Computed values

Within r2SCAN+rVV10, the reaction O-SiMe3* + Ti(OiPr)4 → O-Ti(OiPr)3* + SiMe3(OiPr) (inhibitor's displacement; following O-H* + SiMe3(NMe2) → O-SiMe3* + HNMe2; the grafted Si is bonded to one O of the surface) on α-cristobalite SiO2(101) terminated by 4.9 non-geminal single silanol groups per nm² (periodic surface cell, 1.63 nm²) is found to have a R(Ti-O) in the transition-state geometry, new bond of 3.39 Å, a R(Si-O) in the transition-state geometry, new bond of 1.78 Å, a d(Si–O) at the TS (bond cleaved) of 2.36 Å, a d(Ti–O) at the TS (bond cleaved) of 2.00 Å and a lower limit of the transition-state imaginary frequency of 92 cm-1.